First-principles data

Compound & Symmetry & Case & Method & Remark & Result \\
\hline
(001)-oriented Y3Se2S2 surface & C2/m, no. 12 & film thickness 6.8 Å & r²SCAN & - & density of states within about 0.2 eV of the Fermi energy 0.358 states/eV per atom \\
InAl7P5As3 & Cm & neutral Cu interstitial, 32-atom cell, from the pure elements & r²SCAN & - & E_f 2.2 eV \\
Tl2ReBr6 & C2/m, no. 12 & - & HSE & not the ground state & calculated maximum gap around the Fermi energy 2.051 eV; calculated electronic gap between occupied and empty levels 2.051 eV; highest spin magnetic moment among all atomic sites 2.221 μ_B \\
corundum-type Ti2O3 & R-3c & Hf substituting for Ti, 1 in 16 & GGA-PBEsol & - & density of states within about 0.4 eV of the Fermi energy 0.585 states/eV per atom \\
In2GaSe2S & P3m1, no. 156 & neutral In-on-Ga antisite (site 1 of 2), 36-atom simulation cell & r2SCAN+D3(BJ) & - & mean outward relaxation of the nearest neighbours around the defect 0.151 angstrom; maximum displacement of a host atom from its unrelaxed position 0.164 angstrom \\
BaMg6Ag4 & P-6m2, no. 187 & In substituting for Mg (11-fold site), 1/18 substitution & WC & - & density of states within about 0.4 eV of the Fermi energy 0.516 states/eV per atom \\
MnAl6 & Cmcm, no. 63 & Sb substituting for Al (site 1 of 3), 1/24 substitution & rMS-RPBEl & - & density of states within about 0.4 eV of the Fermi energy 0.292 states/eV per atom \\
Mg5In & R32 & (10-10) surface, 4.7 Å film & HSE & - & vacuum work function 3.7 eV \\
(100)-oriented V6Mo surface & C2/m, no. 12 & film thickness 4.4 Å & HSE & - & calculated Eg 0.0 eV \\
InAl3AsP3 & Pmm2, no. 25 & - & HSE & - & calculated Eg 2.2 eV \\
(110)-oriented YLuS3 surface & Cmcm, no. 63 & film thickness 10.7 Å & r²SCAN & - & VBM depth below vacuum 5.5 eV \\
(11-20)-oriented HfTaVC2 surface & R3m, no. 160 & film thickness 6.2 Å & GGA-PBEsol & - & vacuum work function 3.4 eV \\
Ba2AgCu & Pmc2_1, no. 26 & Sr substituting for Ba (next to 4 Ag and 3 Cu), 1/16 substitution & r2SCAN+SOC & doubtful: it includes the strain energy of another functional's geometry & substitutional energy -0.1 eV \\
NbC & P63/mmc & neutral Nb vacancy (site 1 of 2), 48-atom cell & r2SCAN+SOC & - & density of states within about 0.4 eV of the Fermi energy 0.327 states/eV per atom \\
YAuSi & P31m, no. 157 & Ag substituting for Au, 1/9 substitution & r²SCAN & - & lattice parameter along the a axis 7.005 angstrom; c-axis length 4.161 angstrom; average nearest-neighbor distance at the 12-coordinate dopant site 3.037 angstrom; change in average atomic volume 0.175 % \\
(100)-oriented cadmium(II) oxide surface & I4/m, no. 87 & film thickness 9.0 Å & vdW-DF3-opt2 & - & E_vac − E_CBM 5.2 eV \\
(11-20)-oriented LiBaP surface & P-6m2, no. 187 & film thickness 8.7 Å & HSE & - & E_vac − E_CBM 1.8 eV \\
Sc5Ti3N8 & R-3m, no. 166 & In substituting for Sc (site 1 of 3), dopant: In, 20% & r²SCAN & - & lattice parameter along the a axis 6.244 angstrom; c-axis length 15.27 angstrom; average nearest-neighbor distance at the 6-coordinate dopant site 2.242 angstrom; change in average atomic volume 1.938 % \\
Hf3S2SeTe3 & R3, no. 146 & two-dimensional structure, number of layers: 1 & PET-MAD-S 1.6 (machine-learned potential) & doubtful: it includes the strain energy of another functional's geometry & formation energy from the elements -1.3 eV/atom \\
Sc2InN & Cmcm, no. 63 & - & r2SCAN+D3(BJ)-ATM & - & formation energy from the elements -1.3 eV/atom \\
(11-20)-oriented nickel(II) telluride surface & R3m, no. 160 & film thickness 10.3 Å & optB88-vdW & - & vacuum work function 4.7 eV \\
PdNiTe & Pnma, no. 62 & - & r2SCAN+rVV10 & - & volume per atom 16 Å3/atom \\
Zr6RuTe2 & P31m & neutral Te interstitial, 27-atom cell, from the pure elements & PET-OMAD-S (machine-learned potential) & - & E_f 2.2 eV \\
TaCo2Cu & P4/mmm, no. 123 & neutral Ta-on-Co antisite, 32-atom simulation cell & GGA-PBEsol & - & density of states within about 0.4 eV of the Fermi energy 0.509 states/eV per atom \\